Simulation summary

| compound | system | functional | remark | result |
|---|---|---|---|---|
| Co transport along the Σ11 (332)/[1-10] symmetric tilt grain boundary in face-centred cubic Cu | - | RPBE | the same calculation in r2SCAN missed its lab check | Co_Cu–V_Cu pair migration barrier along [1-10] 0.71 eV; Co_Cu–V_Cu pair migration barrier along [11-3] 0.82 eV; Em of the Co interstitial/interstitialcy along [1-10] 0.40 eV; Em of the Co interstitial/interstitialcy along [11-3] 1.11 eV |
| the gas-phase insertion YCl3 + SiF2 → Y(SiClF2)Cl2 | - | r2SCAN-D4//ωB97X-D3(BJ) | the same calculation in ωB97M-V missed its lab check on activation energies | activation enthalpy at 298 K relative to the separated reactants on the singlet surface -39.4 kJ/mol |
| the reaction CH3CH2I* → C2H5* + I* on Rh(111) precovered with 3.0 CH2CHCH2 per nm² | 1.01 nm² cell | rev-vdW-DF2 | this method missed its lab check on clean surfaces' barriers | reaction barrier measured from the adsorbed reactant 0.46 eV; transition-state energy relative to the separately adsorbed products 1.82 eV; ΔΔE_TS (covered − clean, each vs. gas phase) 0.43 eV |
| near-interface O vacancy plus N at the 4H-SiC(0001)/Al₂O₃ interface | 0.8 Å into the amorphous Al2O3 from interface 1, the Si face, (0001), of 4H-SiC against Al2O3 | TASK | one site in one model; includes a wider rearrangement of the stack; the same calculation in HSE06 missed its lab check | (0/-1) charge transition level above the VBM of 4H-SiC 0.57 eV |
| gaseous MgCp2 | name: bis(cyclopentadienyl)magnesium | binary-encounter-Bethe (BEB) theory on G0W0 levels//ωB97X-D3(BJ) | not checked against measurements | ⟨σ_ion v⟩ for Maxwellian electrons at kT_e = 2 eV 1.3e-15 m³/s; ⟨σ_ion v⟩ for Maxwellian electrons at kT_e = 3 eV 8.4e-15 m³/s; ⟨σ_ion v⟩ for Maxwellian electrons at kT_e = 5 eV 4.5e-14 m³/s; ⟨σ_ion v⟩ for Maxwellian electrons at kT_e = 10 eV 2.1e-13 m³/s |
| 4H-SiC | magnesium incorporated on the silicon sublattice (Mg_Si), 4H polytype, charge -1, nearly C3v symmetry, local vibrational mode: the highest of 4, mostly of atoms other than the defect's Mg, in a phonon gap | DFT (r2SCAN) | - | mode KE fraction on one C (2.08 Å from defect Mg) 0.56; mode kinetic energy fraction on the defect Mg 0.06; mode KE fraction on one C (2.07 Å from defect Mg) 0.03 |
| antiparallel MgBr₂/GaSe heterobilayer with AbbA BaC stacking (MgBr₂ on top) | sites lettered from the bottom, anions in capitals, strained to a common lattice | optB86b-vdW | not checked against measurements; sensitive to the choice of valence shells | vertical separation between the closest atomic planes of neighboring layers 3.297 Å |
| dissociation of adsorbed SiH₄ into SiH₃* and H* on the Co/Si-terminated (100) surface of CoSi at an EtCp precoverage of 1.9 nm⁻² | 1.56 nm² cell | r2SCAN+rVV10//rev-vdW-DF2 | the same calculation in rev-vdW-DF2 missed its lab check on clean surfaces' barriers; it may split as it lands; the saddle has no imaginary mode on a rigid slab; the saddle is mainly another motion than the bond's breaking; the slab's lower magnetic state isn't used | reaction barrier measured from the adsorbed reactant 0.13 eV |
| Si₃H₈* dissociation into SiH₃SiHSiH₃* and H* on Si-terminated NiSi₂(111) with 8.7 preadsorbed Cl atoms per nm² | 1.15 nm² cell | RPBE//rev-vdW-DF2 | not checked against measurements; the surface itself rearranges | reaction energy at infinite separation of the adsorbed species 1.77 eV |
| interstitial Fe atom in amorphous hydrogenated silicon carbonitride, a-SiCN:H, containing 39 at.% H | Fermi level at mid-gap | HSE06 on r2SCAN geometries | not checked against measurements; the glass is a bond-switching model | most stable charge state 0.00 e |
| amorphous In-Zn oxide (In:Zn = 1:2) | O atom (bonded to 3 In; 3.17 Å from the defect) at an O vacancy holding two H (charge +2; as one H on metal and a hydroxyl; the missing O was bonded to 2 In and 2 Zn; nearest metals Zn at 1.9 Å, In at 2.4 Å, Zn at 2.7 Å, In at 2.7 Å and Zn at 3.1 Å) | HSE06 on r2SCAN geometries | such values missed their lab check; a learned potential made the glass | C_Q (e²qQ/h) of ¹⁷O 4.67 MHz |
| short-circuited RhAl/PbZr₀.₅Ti₀.₅O₃/RhAl (001) heterostructure with Rh-terminated RhAl and with PbZr₀.₅Ti₀.₅O₃ in the tetragonal P4mm phase | 16 cation planes thick, ending in (Zr,Ti)O2 below and PbO above, ordered alloy, CsCl-type RhAl strained to fit the film, abrupt single-domain model, polarized toward the top interface, at the interface that the polarization points toward | r2SCAN+rVV10 | not checked against measurements; the electrode is strained by up to 5.2% | areal density of Pb(film)–Rh(electrode) contacts 6.3 per nm²; minimum Pb(film)–Rh(electrode) interatomic distance d_min 2.62 Å; average Pb(film)–Rh(electrode) bond length 2.62 Å |